DFT results

Task: estimate the HSE06 hybrid DFT result for Cd2HgTe2Se (Cmc2_1).
Answer: calculated least direct gap 1.01 eV and calculated band gap with spin-orbit coupling 0.78 eV

Q: What does r2SCAN+rVV10 give for a (103)-oriented AlZnHgCuTe4 surface (I-4)?
A: The surface energy is 0.5 J/m².

Task: estimate the r2SCAN meta-GGA result for Fe4Co2GaSb2 (Cmcm).
Answer: largest atomic moment 2.94 μB, magnetisation 1.21 T and size of the spin polarisation at Fermi level 24 %

Task: estimate the r2SCAN+rVV10 result for W5Sc2O2 (I4/mmm).
Answer: shear modulus 147 GPa and Young's modulus 372 GPa